DFT results

Task: estimate the PET-OMat-S (machine-learned potential) result for InZnCaBa (#216).
Answer: E_f -0.30 eV/atom

Task: estimate the r²SCAN result for neutral Bᵢ in In₄Pd₄Mg₅ (#2) (26-atom host supercell, chemical potentials taken from the elemental phases).
Answer: energy of formation 2.30 eV

Task: estimate the HSE06 result for Pb substituting for Al (site 6 of 6) in Al8P7As (Amm2) (1 in 16).
Answer: calculated widest gap in the density of states around E_F 1.254 eV and calculated occupied-unoccupied gap 0.000 eV

Q: What does MS1 give for BaI4 (P-1) (remark: doubtful)?
A: The effective mass of electrons is 1.86 m₀.

Task: estimate the r²SCAN result for the Ti₂Zr₂C₃ (010) surface (#12) (4.8 Å slab).
Answer: mean nearest-neighbor separation 2.098 Å, vertical distance between the film's topmost and bottommost nuclei 3.094 Å and smallest interatomic separation 2.000 Å

Task: estimate the r²SCAN result for Ti(Sc) in ZrSc₂Ba₃O₉ (#164) (1 in every 4 substituted).
Answer: energy of substitution -2.21 eV

Task: estimate the PBEsol result for a slab model of the (101) surface of Ir₃Si (around 11 angstroms thick, outermost iridium swapped out for platinum).
Answer: mean nearest-neighbor separation 2.430 Å, height difference Δz between the highest and lowest atoms 9.175 Å and distance from a substituted site to the nearest host atom in the film 2.384 Å

Task: estimate the DD-PBE0 result for W substituting for Ge in Ga2GeO5 (Pnnm) (1 in 4) (remark: doubtful: differences from other cells or methods may come from unequal k-meshes, smearings or other settings).
Answer: maximum local spin moment 0.949 μB

Q: What does SCAN+rVV10 give for neutral Va(Pt) (next to 6 Pt, 5 Rh and 1 Ru) in Pt₆Rh₂Ru (#12) (36-atom host supercell, chemical potentials taken from the elemental phases) (remark: doubtful: it includes the strain energy of another functional's geometry)?
A: The energy of formation is 1.41 eV.

Q: What does PBEsol give for the AlZrSc (110) surface (#107) (11.1 Å slab)?
A: The DOS within ~0.2 eV of E_F is 1.070 states/eV per atom.

Task: estimate the r²SCAN+rVV10 result for Al₅In₂As₆Sb (#8).
Answer: calculated occupied-unoccupied gap 0.119 eV

Task: estimate the LDA result for GeSi3C (Cm).
Answer: DOS within ~0.4 eV of E_F 0.102 states/eV per atom